DFT results

## Ge(SeO3)2 (Pa-3), arsenic substituting for germanium, in the growth that favours it most
r2SCAN with HSE06 band edges results
formation energy for EF in the middle of the band gap: 0.07 eV

## SrAs2O6 (P-31m), tungsten substituting for arsenic, in the growth that favours it most
r2SCAN with HSE06 band edges results
remark: further charges may be stable
formation energy for EF in the middle of the band gap: 0.79 eV

## Ba2ZnF6 (I4/mmm), S on F's site, site 4c at 0 0.5 0, in the growth that favours it most
r2SCAN with HSE06 band edges results
remark: further charges may be stable
formation energy for EF in the middle of the band gap: 1.37 eV

## Ba2YTaO6 (Fm-3m), W on Ta's site, in the growth that favours it most
r2SCAN with HSE06 band edges results
remark: further charges may be stable; The perfect crystal gains by a distortion that a defect or a carrier set off in another calculation, so it is probably unstable at 0 K, and these numbers are for the undistorted form
formation energy for EF in the middle of the band gap: -1.17 eV

## Na3Cd2AsO6 (C2/m), lithium substituting for cadmium, in the growth that favours it most
r2SCAN with HSE06 band edges results
remark: further charges may be stable
formation energy for EF in the middle of the band gap: 0.65 eV

## LaSbO4 (P21/c), W on Sb's site, in the growth that favours it most
r2SCAN with HSE06 band edges results
remark: further charges may be stable
formation energy for EF in the middle of the band gap: -0.29 eV

## Ba3Hf2O7 (I4/mmm), barium antisite on the hafnium site, in the growth that favours it most
r2SCAN with HSE06 band edges results
formation energy for EF in the middle of the band gap: 2.62 eV

## Ba4O3 (P-43m), oxygen monovacancy, in the growth that favours it most
r2SCAN+rVV10 with HSE06 band edges results
remark: further charges may be stable
formation energy for EF in the middle of the band gap: 0.07 eV

## anatase titania, silicon interstitial defect, in the growth that favours it most
r2SCAN with HSE06 band edges results
remark: further charges may be stable
formation energy for EF in the middle of the band gap: -6.21 eV

## magnesium selenate (Pnma), oxygen monovacancy, site 4c at 0.12 0.25 0.79, in equilibrium with the phases into which the crystal would decompose
r2SCAN with HSE06 band edges results
remark: further charges may be stable
formation energy for EF in the middle of the band gap: 0.78 eV

## Ba3ZnON2 (P4/mmm), hydrogen interstitial defect, in the growth that favours it most
r2SCAN with HSE06 band edges results
formation energy for EF in the middle of the band gap: 0.15 eV

## monoclinic dysprosium(III) oxide, yttrium substituting for dysprosium, site 4i at 0.47 0 0.19, in the growth that favours it most
r2SCAN with HSE06 band edges results
remark: further charges may be stable
formation energy for EF in the middle of the band gap: 0.01 eV

## Sr2VN3 (C2/c), W on V's site, in the growth that favours it most
r2SCAN with HSE06 band edges results
remark: further charges may be stable
formation energy for EF in the middle of the band gap: -0.63 eV

## BaLa2PtO5 (P4/mbm), yttrium substituting for barium, in the growth that favours it most
r2SCAN with HSE06 band edges results
formation energy for EF in the middle of the band gap: 3.04 eV

## Sc6MoO12 (R-3), gadolinium substituting for scandium, in the growth that favours it most
r2SCAN with HSE06 band edges results
remark: further charges may be stable
formation energy for EF in the middle of the band gap: 0.80 eV

## BiSnSbO6 (P-31c), Si on Sb's site, in the growth that favours it most
r2SCAN with HSE06 band edges results
remark: further charges may be stable
formation energy for EF in the middle of the band gap: 1.28 eV